At the r2SCAN-D4//ωB97X-D3(BJ) level, the gas-phase dissociative electron attachment e⁻ + RhMeCl2 → RhMeCl + Cl⁻ (remark: not checked against measurements; a ground state's spin is unsure) shows a thermochemical threshold energy at 0 K of -0.19 eV.

According to PBE0-D3(BJ)//ωB97X-D3(BJ), the gas-phase dissociative ionization e⁻ + SiMe(OEt)2 → Si(OEt)2 + CH3⁺ + 2 e⁻ (remark: not checked against measurements) has a thermochemical threshold energy at 0 K of 11.83 eV.

At the PBEsol ΔSCF on r2SCAN+rVV10 geometries level, a Cl atom (in Cl3Hf; bonded to Hf, and to Hf of the surface; one of 2 alike) of reacted HfCl4 (split into Cl3Hf (on Hf and O) and Cl (on Hf)) on hydroxylated monoclinic HfO2(-111) surface (2.3 terminal OH/nm², 2.3 bridging OH/nm²) (θ = 0.76 nm⁻²) (remark: not checked against measurements; other products may be lower) shows a core-level Cl 2p3/2 binding-energy shift (relative to Cl bonded to Hf in gaseous HfCl4) of -2.30 eV.

According to r2SCAN+rVV10, the reaction O-H* + SiMe3(NMe2) → O-SiMe3* + HNMe2 (SiMe3(NMe2) = (dimethylamino)trimethylsilane) on amorphous MoO3 with 4.1 OH per nm² (a model of molybdenum's native oxide) (1.46 nm² cell) (remark: this method missed its lab check on barriers; a lower, reacted state exists; an electron probably moves on adsorption; from a constrained structure, not a true saddle; one patch of a glass that a learned potential made; the adsorbed molecule is an ion) has an activation barrier (from the adsorbed state) of 0.30 eV.